Computed values

crystal, space group, system, theory, remark, maximum zone-center phonon frequency (no LO-TO splitting) [cm-1]
orthorhombic ordered Sc0.5In0.5N, Pmmn, -2% strain applied along the [001] axis, PBEsol, without LO-TO splitting, 585